DFT results

Compound; Case; Theory; Remark; Segregation energy relative to the film center (negative if favorable) [eV per La]
Pca2_1 HfO₂ (001) slab in vacuum (6 cation layers); polar axis c, 1×2 cell, with 2 × (OH⁻ added on the positive face and H⁺ added on the negative face), doped with 1 La for Hf and 1 F for O per 52 Å² cell, dopants in the outermost cation layer at the polarization's negative face; r2SCAN on r2SCAN+rVV10 geometries; the same calculation in r2SCAN+rVV10 missed its lab check; -2.003